Calculated properties

Sc5Si3/Si(110) Schottky junction, with segregated O / r²SCAN / interface energy -1.05 J/m²
Ho on GaAs(110) / r²SCAN / interface energy -3.63 J/m²
PtBi2/diamond(001) Schottky junction / r²SCAN / interface energy 4.71 J/m²
Ag3Sn/Si(111) Schottky junction / r²SCAN / interface energy 0.64 J/m²
LaH2 on N-terminated diamond(001) / r²SCAN / interface energy 1.88 J/m²
ErBi/InGaP2(001) Schottky junction / r²SCAN / interface energy -0.08 J/m²
ZrNi3/ZnO(10-10) Schottky junction / r²SCAN / interface energy -0.06 J/m²
Cu/Si(111) Schottky junction / r²SCAN / interface energy 0.70 J/m²
YCu2/InAlAs2(001) Schottky junction / r²SCAN / interface energy -0.73 J/m²
LaRh2/c-BN(001) Schottky junction / r²SCAN / interface energy 3.34 J/m²
NbRh/ZnO(10-10) Schottky junction / r²SCAN / interface energy 0.72 J/m²
Ni2P/ZnO(0001) Schottky junction / r²SCAN / interface energy 1.09 J/m²